Compound	System	Method	Remark	Breaking Pt-C bond distance at the TS [angstrom]	Magnitude of the imaginary vibrational wavenumber at the saddle point, slab kept rigid [cm-1]	net Bader charge of the adsorbate at the transition state [e]	ΔZPE‡ (forward) [eV]
reaction PtCl2(CO)2* → PtCl2(CO)* + CO* on Si-terminated PtSi(011) (axes b < a < c) precovered with 3.8 N(CH3)2 per nm²	1.58 nm² surface supercell	rev-vdW-DF2	DFT didn't follow the whole path	2.23	156	-1.29	-0.06